Calculations on ordered PtGe0.4Si0.6 [P2/m] (pressurized to 4.5 GPa) with DFT-PBEsol yield a volume of 15.7 Å³ per atom.